LaO2Rb (R-3m), neutral La vacancy defect (VLa), La-rich by r2SCAN -> defect formation energy 12.03 eV